First-principles data

[DFT (PBE)] GaAlN2 (space group Cm), B substituting for Ga (site 1 of 2), 1 in 8: a-axis lattice constant = 11.52 Å, cell length b = 3.138 Å, unit-cell edge length c = 5.425 Å, mean dopant-site bond length (CN = 4) = 1.693 Å, change in cell volume per atom = -3.552 %